DFT results

Ca₂Zn₃La (space group P4/mmm) was studied in PBEsol, where its resistivity times mean free path, ρλ (along c) equals 23.03 10⁻¹⁶ Ω m².
BaSiF6 (space group R-3m) (+1% uniaxial strain along [0001]) was studied in LDA, where its lowest optical phonon at the zone centre (negative if imaginary) equals -68.23 cm⁻¹.
alpha-PbO (space group P4/nmm) was studied in LDA, where its lowest optical phonon at the zone centre (negative if imaginary) equals 91.02 cm⁻¹.
Within MS1, HfTaW (space group Imma) is found to have a volume of 19 Å³ per atom.
Within HSE06, GaAl₄As₂P₃ (space group I4̄m2) is found to have a calculated smallest direct gap of 2.120 eV.
Within PBEsol, monoclinic In₂Ge₂O₇ (+1.5% biaxial strain in the (001) plane, other dimensions held) is found to have a mean electronic relative permittivity of 4.090 and a long-wavelength refractive index (mean over directions) of 2.022.
Cd₄SnSiO₈ (space group I4̄) was studied in PBEsol, where its mean electron mass equals 0.23 electron masses.
Y₂MnFe₃Al₄C₂ (space group Fmmm) was studied in r2SCAN+rVV10, where its volume equals 14 Å³ per atom.
Within LDA, Cd₆TeSe₅ (space group Cm) (remark: doubtful: it includes the strain energy of another functional's geometry) is found to have an energy of formation of -0.5 eV per atom.
Within PBEsol, Ag₂CoBr₄ (space group I4̄2m) is found to have a hole mass (harmonic mean over directions) of 1.499 m_e, a shear modulus (Hill average) of 4.51 GPa, a Young's modulus (Hill average) of 12.16 GPa, an elastic constant C11 of 16.85 GPa, an elastic constant C12 of 9.83 GPa and an elastic constant C13 of 12.83 GPa.
Within MGGAC, SnSi7 (space group P-4m2) is found to have a calculated smallest direct gap of 0.952 eV.
Mg₂AlNbO₆ (space group Fm3̄m) was studied in r2SCAN+rVV10, where its volume equals 11 Å³ per atom.